* HfMn2P2(100) in I4/mmm, 3.8 Å film: HSE06 density of states within about 0.2 eV of the Fermi energy 0.469 states/eV per atom, spin polarization near EF -38.11 %, maximum site-projected spin moment 4.018 μ_B
* ZrPdAg in P63/mmc, (11-20) surface, 7.1 Å film: HSE06 (remark: doubtful) density of states within about 0.2 eV of the Fermi energy 0.818 states/eV per atom
* LaAg2Zn2(100) in I4/mmm, 8.5 Å film: r²SCAN (remark: doubtful) density of states within about 0.2 eV of the Fermi energy 0.583 states/eV per atom
* Cu2P(111) in Fm-3m, 12.5 Å film: PBEsol density of states within about 0.2 eV of the Fermi energy 0.442 states/eV per atom
* TiRh8, slab model of the (110) surface, about 11 Å thick ({100} on the underlying cubic axes), with Pd for the outermost Rh: PBEsol density of states within about 0.2 eV of the Fermi energy 1.100 states/eV per atom
* HfNbWC3(11-20) in P3m1, 4.7 Å film: HSE06 density of states within about 0.2 eV of the Fermi energy 0.304 states/eV per atom
* Mn2FePdNi2 in P4mm, (110) surface, 7.7 Å film: HSE06 (remark: doubtful: the cells may be in different spin or electronic states, so their differences needn't come from the stated change) density of states within about 0.2 eV of the Fermi energy 0.228 states/eV per atom, spin polarization near EF -2.86 %
* YSc2N(11-20) in R-3m, 8.1 Å film: LDA density of states within about 0.2 eV of the Fermi energy 1.086 states/eV per atom